Simulation summary

r2SCAN predicts that Hf₁₀Si₆C [P3̄1m, No. 162] has an E_form of -0.9 eV/atom.
PBEsol gives Cu₂In₃Si₂ [C2/m, No. 12] a mean atomic volume of 18 Å³ per atom.
AM05 gives Hf₂Ni₃Cu₃ [R32, No. 155] a mean atomic volume of 13 Å³ per atom.
PBEsol predicts that LiZnCdGaSe₄ [I4̄, No. 82] (+1.5% (110) biaxial strain) has a mean atomic volume of 24 Å³ per atom.
r2SCAN0 predicts that Bi₂CN₂O₂ [P3̄m1, No. 164] (using the Y₂CN₂O₂ cell parameters) has a calculated Eg of 3.5 eV.
optB88-vdW predicts that Sc₂NiGaO₆ [R3, No. 146] has a calculated Eg of 0.0 eV.
MACE-MPA-0 (machine-learned potential) predicts that Cd₅Hg₂Te₇ [R3m, No. 160] has an arithmetic mean of the Voigt and Reuss shear moduli of 12.51 GPa, a Hill Young's modulus EH of 33.44 GPa, an elastic constant C11 of 55.47 GPa, an elastic constant C12 of 25.98 GPa, an elastic constant C13 of 21.40 GPa and an elastic constant C33 of 57.97 GPa.
HSE06 predicts that Li₂LaSbTe₃S [Pm, No. 6] has a calculated smallest valence-to-conduction band gap at the same k-point of 1.909 eV and a harmonic average of the effective mass of holes over crystal directions of 0.301 m₀.